Computed values

Within DFT-r2SCAN, LaYCu2S4 (P-3m1) is found to have a density of 3.642 g/cc, an average nearest-neighbor distance ⟨d_NN⟩ of 2.291 Å, a unit-cell parameter a of 4.252 Å, a unit-cell edge length c of 14.07 Å and an average distance from the S site to its first coordination shell of 2.113 Å. Within DFT-PBEsol, CdIn2S4 (I-4) is found to have a density of 4.424 g/cc, an average nearest-neighbor distance ⟨d_NN⟩ of 2.482 Å, a unit-cell parameter a of 5.647 Å, a unit-cell edge length c of 11.07 Å and an average of the 4 shortest interatomic distances from the In site of 2.474 Å. Measurements on CdIn2S4 (spinel, Fd-3m) find a density of 4.93 g/cm³. Within DFT-HSE06, RbAgO2 (Pmmm) is found to have a density of 5.289 g/cc, an average nearest-neighbor distance ⟨d_NN⟩ of 2.250 Å, a unit-cell parameter a of 3.031 Å, a cell parameter along the b axis of 3.867 Å, a unit-cell edge length c of 6.036 Å and an average of the 10 shortest interatomic distances from the Rb site of 3.001 Å. CaO (P63/mmc) was studied in DFT-r2SCAN, where its density equals 3.388 g/cc, its average nearest-neighbor distance ⟨d_NN⟩ equals 2.398 Å, its unit-cell parameter a equals 3.307 Å, its unit-cell edge length c equals 5.803 Å and its average of the 6 shortest interatomic distances from the Ca site equals 2.398 Å. When CaO (Fm-3m) is measured, the density is 3.32 g/cm³ (theoretical density). Within DFT-r2SCAN, BeZn3S4 (#215) (-0.8% [001] uniaxial strain) is found to have a density of 3.815 g/cc, an average nearest-neighbor distance ⟨d_NN⟩ of 2.211 Å, a shortest bond length from S to its first coordination sphere of 2.144 Å, a longest S bond length in the first coordination shell of 2.324 Å and a mean transverse strain ε_trans of 0.285 %. CsK4ClI4 (Immm) was studied in DFT-HSE06, where its density equals 3.052 g/cc, its average nearest-neighbor distance ⟨d_NN⟩ equals 3.504 Å, its unit-cell parameter a equals 5.037 Å, its cell parameter along the b axis equals 7.096 Å, its unit-cell edge length c equals 25.34 Å and its average bond length from Cs to its 6 closest atoms equals 3.681 Å. Within DFT-r2SCAN, TaCoCuAl (#216) is found to have a density of 10.37 g/cc, an average nearest-neighbor distance ⟨d_NN⟩ of 2.580 Å, a unit-cell parameter a of 5.959 Å and an average of the 8 shortest interatomic distances from the Co site of 2.580 Å. Within DFT-r2SCAN, Nb4InSiC2 (#187) is found to have a density of 7.510 g/cc, an average nearest-neighbor distance ⟨d_NN⟩ of 2.359 Å, a unit-cell parameter a of 3.206 Å, a unit-cell edge length c of 13.38 Å and an average of the 12 shortest interatomic distances from the Si site of 2.929 Å.